DFT results

1. gas-phase reaction BiMe2(NiPr2) → BiMe2 + NiPr2: PBE0-D3(BJ) (remark: not checked against measurements) DH_298 (bond dissociation enthalpy) 164.4 kJ mol⁻¹, reaction entropy at 298 K and 1 bar 193 J/(mol K)
2. Si(100)-(2×1), with one H on each dimer atom, Zn atom (in CH3Zn; bonded to C, and to Si of the surface) of reacted ZnMe2 (split into CH3Zn (on Si) and CH3 (on Si)), coverage 0.85 per nm²: HSE06 ΔSCF on r2SCAN+rVV10 geometries (remark: not checked against measurements; other products may be lower) core-level Zn 2p3/2 binding-energy shift (relative to Zn bonded to 2 C in gaseous ZnMe2) -1.35 eV
3. amorphous InGaZnO4, Ga atom (bonded to 5 O; 3.89 Å from the defect) at an O vacancy holding two H (charge 0; as two H on metals; the missing O was bonded to 3 In and 1 Zn; nearest metals Zn at 1.9 Å, In at 2.2 Å, In at 2.2 Å, In at 2.3 Å and Zn at 3.0 Å): LAK on r2SCAN geometries (remark: such values missed their lab check; a learned potential made the glass) ⁷¹Ga quadrupolar coupling constant C_Q -9.2 MHz
4. H/Si<sub>0.5</sub>Ge<sub>0.5</sub>(100)-(2×1) (two H per dimer, one on each atom), reaction Ge-H* + aniline → Ge-NHPh* + H2, supercell area of 1.22 nm²: rev-vdW-DF2//r2SCAN+rVV10 (remark: not checked against measurements; one random arrangement of the alloy) reaction energy from the separated reactants to the separated products -0.08 eV